orthorhombic gallium aluminum arsenide Ga2AlAs3 (space group Imm2) was studied in DFT (PBE), where its calculated lowest direct bandgap equals 0.919 eV.

The (10-10) surface of CsRbCl2 (space group P-3m1) (16.0 Å film) was studied in DFT (PBE), where its calculated lowest direct bandgap equals 4.604 eV.